| crystal | space group | case | method | remark | mean electron mass [m_e] |
|---|---|---|---|---|---|
| CaF2 | Fm-3m | +0.5% uniaxial strain along [111] | WC | - | 0.55 |
| C38H40Cl6N6O2S2 | P-1 | at 1 GPa | AM05 | doubtful | 0.99 |